First-principles data

With r²SCAN+rVV10, we obtain for one H2 molecule in amorphous SiO2 of low density (at one cell's lowest site, centred 3.14 Å from the nearest atom of the undisturbed glass, closest contact H to O 2.87 Å, at rest) (remark: the glass is a bond-switching model) a molecular Bader charge of 0.00 e, a separation of the bonded atoms in the molecule of 0.746 Å, a maximum atomic displacement of the glass of 0.10 Å and a glass deformation energy E_def of 0.00 eV.